[r²SCAN+rVV10] samarium scandium oxide (Pnma, No. 62): modulus of rigidity (G) = 91 GPa, Young's modulus = 234 GPa